{"formula": "titanium(II) sulfide", "sg": "P6_3/mmc", "xc": "DFT-PBE", "density of electronic states g(E) within roughly 0.2 eV on either side of the Fermi level [states/eV per atom]": 0.594}
{"formula": "RuNbO4", "sg": "Cmmm", "case": "+2.4% biaxial strain in the (100) plane", "xc": "DFT-PBEsol", "density of electronic states g(E) within roughly 0.2 eV on either side of the Fermi level [states/eV per atom]": 0.713, "spin polarization near the Fermi level [%]": -35.66, "maximum local spin moment [μ_B]": 0.539}
{"formula": "α-CoI2", "sg": "P-3m1", "xc": "rVV10", "remark": "not the ground state; doubtful", "density of electronic states g(E) within roughly 0.2 eV on either side of the Fermi level [states/eV per atom]": 0.926}
{"formula": "TaNbRu5Co", "sg": "Immm", "case": "-1.5% uniaxial strain along [100]", "xc": "DFT-PBE", "density of electronic states g(E) within roughly 0.2 eV on either side of the Fermi level [states/eV per atom]": 1.137, "strain energy per atom [meV atom⁻¹]": 3.484, "uniaxial tensile stress (negative in compression) [GPa]": -5.229}
{"formula": "RuCoSi4", "sg": "R-3m", "case": "at 2.5 GPa", "xc": "LAK", "density of electronic states g(E) within roughly 0.2 eV on either side of the Fermi level [states/eV per atom]": 0.325}
{"formula": "L12 FeNi3", "sg": "Pm-3m", "xc": "DFT-PBEsol", "density of electronic states g(E) within roughly 0.2 eV on either side of the Fermi level [states/eV per atom]": 0.758, "spin polarization near the Fermi level [%]": -58.88, "maximum local spin moment [μ_B]": 2.829, "direction-averaged ω_p [eV]": 5.907, "direction-averaged resistivity scaling figure of merit (ρ_0λ) [10⁻¹⁶ Ω m²]": 8.386, "experimental value": "ordered moment 2.97 μB (Cu3Au type, for Fe, ordered, neutron diffraction)"}
{"formula": "Ag3Zn3Pb2", "sg": "Pmm2", "xc": "r²SCAN+SOC", "density of electronic states g(E) within roughly 0.2 eV on either side of the Fermi level [states/eV per atom]": 0.319}
{"formula": "zirconium sulfocarbide MAX phase", "xc": "DFT-PBE", "density of electronic states g(E) within roughly 0.2 eV on either side of the Fermi level [states/eV per atom]": 0.196}
{"formula": "CoFe", "sg": "Pm-3m", "case": "+2% uniaxial strain along [111]", "xc": "DFT-PBEsol", "density of electronic states g(E) within roughly 0.2 eV on either side of the Fermi level [states/eV per atom]": 0.751, "spin polarization near the Fermi level [%]": -63.60, "maximum local spin moment [μ_B]": 2.703, "strain energy per atom [meV atom⁻¹]": 4.321, "uniaxial tensile stress (negative in compression) [GPa]": 6.442, "experimental value": "unstrained CoFe (Pm-3m): ordered moment 2.8 μB (for Fe, ordered alloy, approximate, neutron diffraction and magnetization)"}
{"formula": "Hf2Au", "sg": "I4/mmm", "case": "-0.75% uniaxial strain along [100]", "xc": "revTPSS", "density of electronic states g(E) within roughly 0.2 eV on either side of the Fermi level [states/eV per atom]": 0.350, "avg. Fermi velocity v_F [10⁵ m/s]": 5.070, "strain energy per atom [meV atom⁻¹]": 0.497, "uniaxial tensile stress (negative in compression) [GPa]": -1.119}
{"formula": "Ti3PdSi4", "sg": "Pm", "xc": "DFT-PBEsol", "density of electronic states g(E) within roughly 0.2 eV on either side of the Fermi level [states/eV per atom]": 0.677}
{"formula": "D022 zirconium trialuminide", "xc": "DFT-PBE", "density of electronic states g(E) within roughly 0.2 eV on either side of the Fermi level [states/eV per atom]": 0.345, "avg. Fermi velocity v_F [10⁵ m/s]": 5.939}